Simulation summary

Task: estimate the LDA result for titanium replacing indium (site 1 of 4) in Al3As6In4P [R3m] (1 in 12) (remark: doubtful: it includes the strain energy of another functional's geometry).
Answer: substitution energy 0.34 eV

Q: What does r2SCAN+rVV10 give for CoPtSe4 [P1]?
A: The lattice constant a is 8.035 Å, the lattice constant b is 8.053 Å, the lattice constant c is 8.803 Å, the density is 8.272 g/cm³, the mean distance to the nearest neighbour is 2.397 Å and the mean distance from Co to its 6 nearest neighbours is 2.378 Å.

Task: estimate the PBEsol result for a neutral Au-on-Cs antisite in Cs2AuMnBr6 [I4/mmm] (30-atom cell) (remark: doubtful: the moment doesn't fit the electron count, so bands are partly filled on this k-mesh).
Answer: net spin moment of the cell 11.78 μB and largest spin moment on one atom 3.734 μB

Q: What does PBEsol give for a Cu4Ni3(100) slab [C2/m] (4.1 Å film)?
A: The work function is 4.76 eV.

Task: estimate the HSE06 result for nitrogen replacing carbon (next to 3 Si) in C7Si6Sn [R3] (14.3% N).
Answer: theoretical widest gap near the Fermi level 2.328 eV and theoretical gap between filled and empty levels 0.000 eV

Q: What does LDA give for GaHf2In4 [P4/mbm] (remark: doubtful: it includes the strain energy of another functional's geometry)?
A: The formation energy is -0.25 eV/atom.

Task: estimate the r2SCAN+D3(BJ) result for titanium replacing gallium in gallium(II) sulfide [R-3m] (7.14% Ti).
Answer: net spin moment of the cell 1 μB and largest spin moment on one atom 0.782 μB

Q: What does r2SCAN give for a neutral indium vacancy in InMnPd6 [P4/mmm] (32-atom cell, from the pure elements)?
A: The formation energy is 3.26 eV.

Q: What does AM05 give for Mo3Nb2Ti [Amm2]?
A: The density of states within about 0.2 eV of the Fermi level is 0.987 states/eV per atom.

Task: estimate the TASK result for a CdHg4S2Se3(100) slab [I-4m2] (8.5 Å film).
Answer: ionization energy 5.62 eV

Q: What does PBEsol give for an In4ScY3(110) slab [P4/mmm] (5.1 Å film)?
A: The theoretical band gap is 0.00 eV.

Task: estimate the SevenNet-0 (machine-learned potential) result for a SbY2(100) slab [I4/mmm] (4.4 Å film).
Answer: surface energy 0.67 J/m2

Q: What does r2SCAN give for a neutral P-on-B antisite (next to 4 P) in B6P3AsSb2 [Cm] (36-atom cell)?
A: The mean outward shift of the defect site's first shell of neighbours is 0.246 Å and the largest shift of a host atom is 0.267 Å.

Q: What does TM give for SrZrSbAsO8 [Cm]?
A: The formation energy is -2.19 eV/atom.

Task: estimate the GFN1-xTB (tight binding) result for Nb2S8SnZr [P3m1] (remark: doubtful: it relaxed to a cell whose proportions differ from the given one's by over 8%).
Answer: density of states within about 0.4 eV of the Fermi level 0.755 states/eV per atom

Task: estimate the r2SCAN result for an AgS2Ta(10-10) slab [P63/mmc] (11.4 Å film).
Answer: mean distance to the nearest neighbour 2.424 Å, distance between the film's outermost nuclei 9.865 Å and shortest distance between two atoms 2.392 Å

Q: What does PBEsol give for IrK2O4 [C2/m]?
A: The lowest optical phonon at the zone centre (negative if imaginary) is 83.36 cm⁻¹.

Task: estimate the vdW-DF2 result for a Cd3HgS3Se(010) slab [Cm] (10.4 Å film).
Answer: theoretical band gap 1.13 eV

Q: What does r2SCAN+D3(BJ) give for neutral antisite niobium on the tellurium sublattice (site 2 of 3) in HfNbSeTe3 [Pm] (24-atom cell)?
A: The mean outward shift of the defect site's first shell of neighbours is -0.132 Å and the largest shift of a host atom is 0.408 Å.

Task: estimate the TM result for a CsNa2S4Ta(100) slab [I-42m] (3.6 Å film).
Answer: electron affinity 3.05 eV

Q: What does BLYP give for neutral interstitial hydrogen in BaO6PdSb [P312] (27-atom cell)?
A: The density of states within about 0.4 eV of the Fermi level is 0.564 states/eV per atom.

Q: What does r2SCAN give for the (001) surface of PbZrO3 [P21/c] (11.3 Å film)?
A: The ionization energy is 5.90 eV.

Q: What does LDA give for HfNiSi2 [P4/nmm]?
A: The theoretical band gap is 0.00 eV.

Q: What does PBEsol give for a neutral indium vacancy (site 2 of 4) in AlIn2PSb2 [P3m1] (48-atom cell, from the pure elements)?
A: The formation energy is 2.02 eV.

Task: estimate the HSEsol result for an IrV5(010) slab [Cmmm] (12.5 Å film) (remark: doubtful: it includes the strain energy of another functional's geometry).
Answer: surface energy 3.63 J/m2

Task: estimate the r2SCAN+SOC result for the (111) surface of Mg3Ga [Pm-3m] (7.5 Å film).
Answer: surface energy 0.63 J/m2

Task: estimate the v2-sregTM result for a neutral barium vacancy in BaMg2P2 [I4/mmm] (45-atom cell).
Answer: theoretical widest gap near the Fermi level 0.911 eV and theoretical gap between filled and empty levels 0.000 eV

Q: What does r2SCAN give for a neutral tellurium vacancy in a sheet of ordered InTe0.5S0.5 (36-atom cell) (remark: doubtful)?
A: The ionization energy is 5.96 eV.

Task: estimate the vdW-DF result for neutral interstitial hydrogen in CaF8HfLi2 [I-4] (24-atom cell) (remark: doubtful: differences from other cells or methods may come from unequal k-meshes, smearings or other settings).
Answer: largest spin moment on one atom 0.789 μB

Task: estimate the HSE06 result for antimony replacing scandium in yttrium scandate [Pnma] (1 in 8).
Answer: theoretical widest gap near the Fermi level 3.276 eV and theoretical gap between filled and empty levels 3.276 eV
As measured, YScO3 (phase not stated) has a band gap of 5.8 eV (film, co-sputtered on Ge).

Task: estimate the r2SCAN result for ordered BaMg0.75Cd0.25 [Im-3m].
Answer: bulk modulus 18 GPa

Q: What does HSE06+D3(BJ) give for V2Sn2S3Se5 [Cm]?
A: The largest spin moment on one atom is 1.375 μB.